First-principles data

At the DFT-PBE level, InB3P4 (P-43m) (+1.6% uniaxial strain along [111]) shows a theoretical band gap of 0.00 eV. At the MACE-MPA-0 (machine-learned potential) level, Hf3CoRu2B3 (Amm2) (+2% biaxial strain in the (100) plane, other dimensions held) shows an energy relative to the unstrained structure of 15.58 meV per atom and an avg. in-plane stress (+ = tension) of 9.333 GPa. According to DFT-PBEsol, HfTeF₂ (P4/mmm) has a formation energy from the elements of -2.47 eV/atom. According to DFT-PBEsol, willemite-II trisilicon tetranitride (3 GPa) has a unit-cell parameter a of 6.432 Å, a crystal density of 3.501 g/cm3, a nearest-neighbor distance averaged over all atoms of 1.742 Å, a smallest first-neighbour distance of nitrogen of 1.742 Å, a longest N bond length in the first coordination shell of 1.742 Å and a change in cell volume of -1.128 %. Experiment gives Si3N4 (phase not stated) at ambient pressure a density of 3.18 g/cm³ (whiskers).